Within PBEsol ΔSCF on r2SCAN geometries, Si on Zr's site next to interstitial H in monoclinic ZrO2 (P21/c) (charge -1, atom: O with 3 Zr at 2.08 to 2.13 Å, 2.1 Å from the defect) (remark: such values missed their lab check) is found to have an O 1s BE shift referenced to the same crystallographic site in the pristine host of -0.77 eV and an O 1s XPS chemical shift vs. the mean of all oxygen sites in the defect-free crystal of -0.55 eV.
Within r2SCAN ΔSCF, HfZrO4 (Pc) (polar orthorhombic phase, Hf and Zr in alternate (001) planes, atom: O with 2 Hf at 2.13 to 2.25 Å and 2 Zr at 2.13 to 2.26 Å) (remark: such values missed their lab check) is found to have an O 1s XPS chemical shift vs. the mean of all oxygen sites in the defect-free crystal of 0.23 eV.
The O atom (of those within 4 Å) whose 1s level changes most at an O vacancy holding two H (charge 0) in amorphous phase of In-Ga-Zn-O with 4:1:1 cation stoichiometry was studied in LAK ΔSCF on r2SCAN geometries (remark: not checked against measurements; a learned potential made the glass; some sites include a lasting rearrangement of the glass), where its O 1s ⟨ΔE_b⟩ over 4 sites (zero at the mean O binding energy of the film without defects) equals 0.19 eV, its O 1s core-level binding energy shift relative to the O average in the defect-free film (minimum over 4 sites) equals -0.18 eV, its O 1s core-level binding energy shift relative to the O average in the defect-free film (maximum over 4 sites) equals 0.76 eV and its 1σ spread of the O 1s core-level binding-energy shift over 4 sites equals 0.41 eV.
An O atom (in a molecule with no bond to the surface; bonded to C and Si) of intact adsorbed SiPh(OMe)3 on OH-terminated amorphous SiO2 (4.1 OH nm⁻²) (surface concentration Γ = 0.69 nm⁻²) was studied in HSE06 ΔSCF on r2SCAN+rVV10 geometries (remark: not checked against measurements; one small patch, and a learned potential made the glass; the surface is metastable, as it has a lower form), where its core-level O 1s binding-energy shift (relative to O bonded to C and Si in gaseous SiPh(OMe)3) equals 0.16 eV.
The O atom (of those within 4 Å) whose 1s level changes most at interstitial H (charge -1) in amorphous phase of In-Ga-Zn-O with 1:1:4 cation stoichiometry was studied in LAK ΔSCF on r2SCAN geometries (remark: not checked against measurements; a learned potential made the glass; without the cell's charged background, about 0.2 eV higher per unit of positive charge; some sites include a lasting rearrangement of the glass; most sites probably have a lower form), where its O 1s ⟨ΔE_b⟩ over 16 sites (zero at the mean O binding energy of the film without defects) equals -0.39 eV, its O 1s core-level binding energy shift relative to the O average in the defect-free film (minimum over 16 sites) equals -1.09 eV, its O 1s core-level binding energy shift relative to the O average in the defect-free film (maximum over 16 sites) equals 0.86 eV, its site-averaged oxygen 1s core-electron binding energy shift (ΔCEBE) for the 3 sites bonded to 1 indium and 2 zinc atoms, relative to the oxygen mean in the defect-free film equals -0.93 eV and its site-averaged oxygen 1s core-electron binding energy shift (ΔCEBE) for the 3 sites bonded to 1 indium and 3 zinc atoms, relative to the oxygen mean in the defect-free film equals -0.61 eV.
An O atom (bonded to 2 Al at 1.73 to 1.74 Å with an angle of 104°; 5.4 Å into the amorphous Al2O3 from the interface) in a stack of a-Al2O3 on a-SiO2 was studied in r2SCAN ΔSCF on HSE06 geometries (remark: atoms' shifts narrowly missed their lab check; one small model of the interface), where its O 1s core-level shift with respect to the mean binding energy in the a-Al2O3 interior equals -1.05 eV.
An O atom (bonded to 1 Si at 1.65 Å and 2 Hf at 2.20 to 2.22 Å; 0.4 Å into the amorphous SiO2 from the interface) in a stack of HfO2 on SiO2 (both amorphous, model 2) was studied in PBEsol ΔSCF on HSE06 geometries (remark: atoms' shifts narrowly missed their lab check; one small model of the interface; includes this model's interface dipole), where its O 1s core-level shift with respect to the mean binding energy in the a-HfO2 interior equals 0.77 eV, its initial-state O 1s core-level shift with respect to the average line position inside the a-HfO2 equals 0.13 eV and its screening contribution to the O 1s binding energy shift relative to the average in the amorphous HfO2 interior equals 0.64 eV.
Within r2SCAN ΔSCF, a pair made of a Ga-for-Zn substitution and a Na-for-Zn substitution in wurtzite ZnO (P6_3mc, #186) (charge 0, atom: O with 1 Ga at 1.83 Å, 2 Zn at 1.97 to 1.98 Å and 1 Na at 2.21 Å, 1.8 Å from the defect) (remark: such values missed their lab check) is found to have a ΔE_B(O 1s) relative to the perfect crystal of 0.15 eV, an O 1s BE shift due to initial-state effects, relative to the perfect lattice of -0.08 eV and a screening contribution to the O 1s binding-energy shift with respect to the pristine crystal of 0.23 eV.
An O atom (neighbours In at 2.05 Å (which has 4 O), In at 2.07 Å (5 O), In at 2.12 Å (5 O); 2.22 Å from the defect) at an O vacancy (charge +2; the missing O was bonded to 2 In and 2 Ga; nearest metals In at 2.2 Å, In at 2.5 Å, Ga at 2.5 Å, Ga at 2.6 Å and In at 3.0 Å) in amorphous In-Ga-Zn oxide (In:Ga:Zn = 2:1:1) was studied in LAK ΔSCF on r2SCAN geometries (remark: not checked against measurements; a learned potential made the glass; includes a lasting rearrangement of the glass; without the cell's charged background, about 0.2 eV higher per unit of positive charge), where its oxygen 1s core-level binding energy minus its mean value in the film without defects equals 0.09 eV.
An O atom (neighbours Ga at 1.84 Å (which has 4 O), Zn at 1.90 Å (4 O), In at 2.09 Å (5 O); 3.32 Å from the defect) at an O vacancy holding one H (charge -1; as H on metal; the missing O was bonded to 1 In, 1 Ga and 1 Zn; nearest metals Zn at 1.5 Å, Ga at 1.9 Å, In at 2.2 Å, Zn at 2.7 Å and In at 3.1 Å) in low-density non-crystalline InGaZnO4 (mass density 5.24 g/cm³) was studied in LAK ΔSCF on r2SCAN geometries (remark: not checked against measurements; a learned potential made the glass; metals trap two of the electrons, and in HSE06 such forms are almost never as stable as charge +1; without the cell's charged background, about 0.2 eV higher per unit of positive charge), where its oxygen 1s core-level binding energy minus its mean value in the film without defects equals 0.06 eV.
An O atom (bonded to 2 Si at 1.61 to 1.62 Å with an angle of 156°; 3.7 Å from the defect's centre; 2.1 Å into the amorphous SiO2 from the interface) at a Si dangling bond (backed by three Si) (charge 0; spin moment 1 μB; 0.9 Å into the Si from the interface) in a stack of SiO2 on Si(001) under 1.5% biaxial tension was studied in r2SCAN ΔSCF on HSE06 geometries (remark: atoms' shifts narrowly missed their lab check; one small model of the interface; the mean of any spin-split line), where its O 1s CLS vs. mean BE inside defect-free a-SiO2 equals -0.09 eV.
An O atom (bonded to 1 H at 0.96 Å and 1 Si at 1.60 Å with an angle of 120°; 3.9 Å from the defect's centre; 3.4 Å into the amorphous SiO2 from the interface at the Si face (0001) of 4H-SiC) at interstitial H (charge -1; 4.7 Å into the amorphous SiO2 from the interface at the C face (000-1) of 4H-SiC) in a stack of SiO2 on 4H-SiC(0001) and (000-1) was studied in PBEsol ΔSCF on HSE06 geometries (remark: atoms' shifts narrowly missed their lab check; one small model of the interface), where its O 1s CLS vs. mean BE inside defect-free a-SiO2 equals -1.05 eV, its initial-state part of ΔE_B(O 1s) w.r.t. the mean E_B of interior sites in amorphous SiO2 with the defect absent equals -1.28 eV and its screening contribution to the O 1s binding-energy shift with respect to the average inside the a-SiO2 without the defect equals 0.23 eV.